compound & case & functional & remark & result \\
\hline
amorphous InGaZnO4 & O atom (bonded to 2 In, 1 Ga and 1 Zn; 2.92 Å from the defect) at an O vacancy holding one H (charge +1; as H on metal; the missing O was bonded to 3 In and 1 Ga; nearest metals In at 2.2 Å, Ga at 2.3 Å, In at 2.3 Å, In at 2.7 Å and Ga at 3.6 Å) & DFT (r2SCAN) & such values missed their lab check; a learned potential made the glass & ¹⁷O quadrupole coupling constant (C_Q) -3.48 MHz; electric field gradient asymmetry parameter 0.37 \\
a-InGaZnO (In:Ga:Zn = 4:2:3) & O atom (bonded to 3 In and 1 Zn; 3.77 Å from the defect) at an O vacancy (charge 0; the missing O was bonded to 4 In; nearest metals In at 2.2 Å, In at 2.2 Å, In at 2.4 Å, In at 2.4 Å and In at 3.1 Å) & LAK on r2SCAN geometries & such values missed their lab check; a learned potential made the glass & ¹⁷O quadrupole coupling constant (C_Q) 3.65 MHz \\